DFT results

RPBE on rescaled r²SCAN geometries gives a free-standing 0.77 nm diameter [111] nanowire of Al1 Sc1 in Pm-3m, cubic (14 atoms per unit cell, composition Al7Sc7, T = 300 K, transport along the wire axis) (remark: not checked against measurements; partly reconstructed from the ideal cut; very sensitive to the Fermi level) a Sharvin conductance of 1.83 G₀, a ballistic conductance normalised to cross-sectional area of 0.302 ×10¹⁵ S/m², a ratio of ballistic conductance per cross-sectional area to that of the bulk of 0.790, a σ/σ_bulk (same constant τ) of 0.473 and a relative contribution of the majority spin channel to the total ballistic conductance of 48 %.
DFT-r2SCAN predicts that a free-standing 0.76 nm diameter [100] nanowire of Al1 Cu3 in Pmmn, orthorhombic (transport along the wire at 300 K, repeat unit Al4Cu12 (16 atoms), axes chosen so that a is shorter than b) (remark: not checked against measurements) has a Sharvin conductance of 5.07 G₀, a ballistic conductance normalised to cross-sectional area of 0.854 ×10¹⁵ S/m², a ratio of ballistic conductance per cross-sectional area to that of the bulk of 0.813 and a σ/σ_bulk (same constant τ) of 0.762.
RPBE on rescaled r²SCAN geometries predicts that a free-standing 1 nm diameter [0001] nanowire of Re in P63/mmc (24 atoms per repeat, 300 K, current along the wire) (remark: not checked against measurements) has a Sharvin conductance of 9.60 G₀, a ballistic conductance normalised to cross-sectional area of 0.925 ×10¹⁵ S/m², a ratio of ballistic conductance per cross-sectional area to that of the bulk of 0.620 and a σ/σ_bulk (same constant τ) of 0.405.
RPBE on rescaled r²SCAN geometries predicts that a free-standing 0.93 nm diameter [001] nanowire of palladium monosilicide (PdSi) in Pnma, orthorhombic (28 atoms per unit cell, composition Pd14Si14, T = 300 K, transport along the wire axis) (remark: not checked against measurements; partly reconstructed from the ideal cut) has a Sharvin conductance of 1.99 G₀, a ballistic conductance normalised to cross-sectional area of 0.224 ×10¹⁵ S/m², a ratio of ballistic conductance per cross-sectional area to that of the bulk of 0.506 and a σ/σ_bulk (same constant τ) of 0.223.
RPBE on rescaled r²SCAN geometries predicts that a free-standing 0.44 nm diameter [111] nanowire of osmium monosilicide (OsSi) in Pm-3m, cubic (6 atoms per unit cell, composition Os3Si3, T = 300 K, transport along the wire axis) (remark: not checked against measurements) has a Sharvin conductance of 3.16 G₀, a ballistic conductance normalised to cross-sectional area of 1.60 ×10¹⁵ S/m², a ratio of ballistic conductance per cross-sectional area to that of the bulk of 3.23, a σ/σ_bulk (same constant τ) of 1.94 and a relative contribution of the majority spin channel to the total ballistic conductance of 47 %.
DFT-r2SCAN predicts that a free-standing 0.57 nm diameter [111] nanowire of Al1 Os1 in Pm-3m, cubic (10 atoms per unit cell, composition Al5Os5, T = 300 K, transport along the wire axis) (remark: not checked against measurements; partly reconstructed from the ideal cut; magnetic here, unlike the bulk, perhaps spuriously; functionals differ widely on its moments) has a conductance in the ballistic limit (Fermi energy shifted by -0.2 eV) of 2.79 G₀, a conductance in the ballistic limit (Fermi energy shifted by -0.1 eV) of 2.25 G₀, a conductance in the ballistic limit (Fermi energy shifted by +0.1 eV) of 2.14 G₀ and a conductance in the ballistic limit (Fermi energy shifted by +0.2 eV) of 2.32 G₀.
PBEsol on rescaled r²SCAN geometries gives a free-standing 0.65 nm diameter [110] nanowire of Ta2Si in I4/mcm (18 atoms per repeat, as Ta12Si6, 300 K, current along the wire) (remark: not checked against measurements) a Sharvin conductance of 1.76 G₀, a ballistic conductance normalised to cross-sectional area of 0.415 ×10¹⁵ S/m², a ratio of ballistic conductance per cross-sectional area to that of the bulk of 1.06, a σ/σ_bulk (same constant τ) of 1.01 and a max(G_up, G_down)/G_total in the ballistic limit of 50 %.
RPBE on rescaled PBEsol geometries gives a free-standing 0.56 nm diameter [111] nanowire of Ni in Fm-3m (14 atoms per repeat, 300 K, current along the wire) (remark: not checked against measurements; a lower magnetic state may have been missed) a conductance in the ballistic limit (Fermi energy shifted by -0.2 eV) of 3.46 G₀, a conductance in the ballistic limit (Fermi energy shifted by -0.1 eV) of 3.09 G₀, a conductance in the ballistic limit (Fermi energy shifted by +0.1 eV) of 2.11 G₀ and a conductance in the ballistic limit (Fermi energy shifted by +0.2 eV) of 2.58 G₀.
RPBE on rescaled r²SCAN geometries gives a free-standing 1.86 nm diameter [100] nanowire of TaAs in I41md (54 atoms per repeat, as Ta27As27, 300 K, current along the wire) (remark: not checked against measurements; partly reconstructed from the ideal cut) a Sharvin conductance of 7.05 G₀, a ballistic conductance normalised to cross-sectional area of 0.197 ×10¹⁵ S/m², a ratio of ballistic conductance per cross-sectional area to that of the bulk of 4.86, a σ/σ_bulk (same constant τ) of 1.96 and a relative contribution of the majority spin channel to the total ballistic conductance of 58 %.
RPBE on rescaled r²SCAN geometries gives a free-standing 0.77 nm diameter [110] nanowire of Al3 Os2 in I4/mmm, tetragonal (15 atoms per unit cell, composition Al9Os6, T = 300 K, transport along the wire axis) (remark: not checked against measurements) a conductance in the ballistic limit (Fermi energy shifted by -0.2 eV) of 5.75 G₀, a conductance in the ballistic limit (Fermi energy shifted by -0.1 eV) of 5.92 G₀, a conductance in the ballistic limit (Fermi energy shifted by +0.1 eV) of 4.65 G₀ and a conductance in the ballistic limit (Fermi energy shifted by +0.2 eV) of 2.89 G₀.
RPBE on rescaled r²SCAN geometries predicts that a free-standing 0.44 nm diameter [001] nanowire of Al3 Hf1 in I4/mmm, tetragonal (D0₂₂ structure, 8 atoms per repeat, Al6Hf2, 300 K, current along the wire axis) (remark: not checked against measurements; partly reconstructed from the ideal cut) has a Sharvin conductance of 1.03 G₀, a ballistic conductance normalised to cross-sectional area of 0.505 ×10¹⁵ S/m², a ratio of ballistic conductance per cross-sectional area to that of the bulk of 1.09, a σ/σ_bulk (same constant τ) of 0.857 and a relative contribution of the majority spin channel to the total ballistic conductance of 49 %.
PBEsol on rescaled r²SCAN geometries predicts that a free-standing 0.65 nm diameter [0001] nanowire of ditantalum nitride (Ta2N) in P-3m1, trigonal (12 atoms per unit cell, composition Ta8N4, T = 300 K, transport along the wire axis) (remark: not checked against measurements) has a conductance in the ballistic limit (Fermi energy shifted by -0.2 eV) of 1.34 G₀, a conductance in the ballistic limit (Fermi energy shifted by -0.1 eV) of 1.05 G₀, a conductance in the ballistic limit (Fermi energy shifted by +0.1 eV) of 1.30 G₀ and a conductance in the ballistic limit (Fermi energy shifted by +0.2 eV) of 2.41 G₀.
RPBE on rescaled r²SCAN geometries gives a free-standing 0.61 nm diameter [100] nanowire of Ru2 Si1 in Pnma, orthorhombic (12 atoms per unit cell, composition Ru8Si4, T = 300 K, transport along the wire axis) (remark: not checked against measurements; functionals differ widely on its moments; very sensitive to the Fermi level) a Sharvin conductance of 2.57 G₀, a ballistic conductance normalised to cross-sectional area of 0.657 ×10¹⁵ S/m², a ratio of ballistic conductance per cross-sectional area to that of the bulk of 1.31, a σ/σ_bulk (same constant τ) of 0.772 and a max(G_up, G_down)/G_total in the ballistic limit of 50 %.
DFT-PBEsol predicts that a free-standing 2.11 nm diameter [100] nanowire of CoAl in Pm-3m (88 atoms per repeat, as Al44Co44, 300 K, current along the wire) (remark: not checked against measurements; another spin state competes) has a conductance in the ballistic limit (Fermi energy shifted by -0.2 eV) of 26.9 G₀, a conductance in the ballistic limit (Fermi energy shifted by -0.1 eV) of 26.7 G₀, a conductance in the ballistic limit (Fermi energy shifted by +0.1 eV) of 27.1 G₀ and a conductance in the ballistic limit (Fermi energy shifted by +0.2 eV) of 32.1 G₀.